DFT results

bare GaAs(110) following fluorine adsorption, 3.0 × 10¹⁴ cm⁻² F added, 1.35 nm² supercell | r²SCAN+rVV10 (remark: a rebuilt layer, which a real surface needn't reach; from a provisional projection) | mean ICOHP of the intact back bonds to As before the modification (surface Ga bonded to 1 F of the added atoms): -5.17 eV | mean ICOHP of the intact back bonds to As after the modification (surface Ga bonded to 1 F of the added atoms): -5.16 eV